| crystal | symmetry | system | theory | remark | result |
|---|---|---|---|---|---|
| low quartz (silicon dioxide) | - | complex of a vacancy on the oxygen sublattice and a hydrogen interstitial defect, in the q = -1 charge state | r²SCAN | such values missed their lab check; the frozen core may make Si's shifts 10 to 20% too large | initial-state Si 2p binding-energy shift from the perfect crystal (one atom 1.1 Å from the defect's centre) -2.01 eV; initial-state Si 2p binding-energy shift from the perfect crystal (one atom 2.1 Å from the defect's centre) -1.71 eV; initial-state Si 2p binding-energy shift from the perfect crystal (one atom 3.1 Å from the defect's centre) -1.10 eV; initial-state Si 2p binding-energy shift from the perfect crystal (one atom 3.2 Å from the defect's centre) -0.74 eV; initial-state Si 2p binding-energy shift from the perfect crystal (one atom 3.5 Å from the defect's centre) -0.61 eV; initial-state Si 2p binding-energy shift from the perfect crystal (one atom 4.1 Å from the defect's centre) -1.15 eV |
| diamond cubic silicon | - | complex of a substitutional indium dopant and a hydrogen interstitial defect, in the q = 0 charge state | r²SCAN | such values missed their lab check; one k-point can split like atoms by about 0.3 eV; the frozen core may make Si's shifts 10 to 20% too large | initial-state Si 2p binding-energy shift from the perfect crystal (one atom 3.8 Å from the defect's centre) -0.03 eV; initial-state Si 2p binding-energy shift from the perfect crystal (one atom 4.2 Å from the defect's centre, the lower in value of 2 sorts there) -0.06 eV; initial-state Si 2p binding-energy shift from the perfect crystal (mean over 2 atoms 4.2 Å from the defect's centre, the higher in value of 2 sorts there) 0.06 eV; initial-state Si 2p binding-energy shift from the perfect crystal (mean over 2 atoms 4.3 Å from the defect's centre) -0.01 eV; initial-state Si 2p binding-energy shift from the perfect crystal (mean over 2 atoms 4.5 Å from the defect's centre) 0.07 eV; initial-state Si 2p binding-energy shift from the perfect crystal (one atom 5.7 Å from the defect's centre) 0.08 eV |
| 4H-silicon carbide | - | complex of a carbon-on-silicon antisite defect and a carbon interstitial, 4H polytype, +2 charge state, Si site with 4 C neighbors at 1.88–1.89 Å | r²SCAN | such values missed their lab check; the frozen core may make Si's shifts 10 to 20% too large | initial-state Si 2p binding-energy shift from the perfect crystal (mean over 2 atoms 3.0 Å from the defect's centre) 1.08 eV; initial-state Si 2p binding-energy shift from the perfect crystal (mean over 8 atoms 3.2 Å from the defect's centre) 0.86 eV |
| HfSiO₄ (hafnium orthosilicate) | I4₁/amd, No. 141 | complex of a vacancy on the hafnium sublattice and a hydrogen interstitial defect, in the q = -3 charge state | r²SCAN | such values missed their lab check; the frozen core may make Si's shifts 10 to 20% too large | initial-state Si 2p binding-energy shift from the perfect crystal (one atom 2.8 Å from the defect's centre) -1.38 eV; initial-state Si 2p binding-energy shift from the perfect crystal (one atom 3.0 Å from the defect's centre) -0.40 eV; initial-state Si 2p binding-energy shift from the perfect crystal (one atom 3.3 Å from the defect's centre) -1.38 eV |